Computed values

* Br2 Cs2 I4 U1 (No. 139): PBEsol+U (remark: doubtful: it includes the strain energy of another functional's geometry) excess enthalpy over a mechanical mixture of Fm-3m Cs2UBr6 and Fm-3m Cs2UI6 -128.4 meV per atom